Calculated properties

Compound	Space group	System	Method	Remark	Result
MnGa	Cmcm	-	HISS	-	calculated band gap 0.0 eV
SrYGa4	I-4m2	-	HSE06	-	calculated band gap 0.0 eV
Mo2S3Te	Pm	-	rev-vdW-DF2	-	formation energy -0.8 eV per atom
RhGe2	Fm-3m	-	PBEsol	-	volume 17 Å³ per atom
YAg2GaS4	I-4	-	HSE06	-	volume 24 Å³ per atom
MgHfZrPd	P4mm	-	PBEsol	-	volume 19 Å³ per atom
MgPd3Au2	P-3m1	-	PBEsol+SOC	-	density of states within about 0.2 eV of the Fermi level 0.243 states/eV per atom
Ir4NiAu	P4/mmm	-	HSE06	-	density of states within about 0.2 eV of the Fermi level 0.619 states/eV per atom; shear modulus (Hill average) 138.2 GPa; Young's modulus (Hill average) 357.6 GPa; elastic constant C11 534.4 GPa; elastic constant C12 178.6 GPa; elastic constant C13 211.8 GPa
K2LiInCl6	P-3m1	-	r2SCAN	-	volume 27 Å³ per atom
YInSe2	R3m	-	HSE06	-	lowest optical phonon at the zone centre (negative if imaginary) 41.02 cm⁻¹
Pb4CdS3Se2	R3m	-	MS-B86bl	-	volume 27 Å³ per atom
NbMo2Cu	Ama2	-	HSE06	-	formation energy 0.2 eV per atom
Bi2S2BrCl	Pmm2	-	HSE06+D3	-	highest zone-centre vibration of the computed cell 291.5 cm⁻¹
TiCrN2	C2/m	-	r2SCAN	-	volume 9 Å³ per atom
ScInAl2N4	C2/m	-	optB88-vdW	doubtful	hole mass (harmonic mean over directions) 0.539 m_e
CdHfN2	R-3m	lattice fixed to that of MgHfN2	r2SCAN	without LO-TO splitting	highest zone-center phonon frequency 702 cm⁻¹